Simulation summary

Compound	Symmetry	Case	Method	Phonon frequency below which 50% of the heat is carried [1/cm]	Phonon frequency below which 90% of the heat is carried [1/cm]
orthorhombic BaCuS<sub>3</sub>Sc	Cmcm	T/K = 600	DFT (r2SCAN)	59	182
YMnTeO6	C2/c	at 300 K	r²SCAN+U	74	178
monoclinic AsGeP	C2	T/K = 600	r²SCAN+rVV10	38	82
Nb2Co2AlBi	I-42d	at 600 K	DFT (r2SCAN)	64	140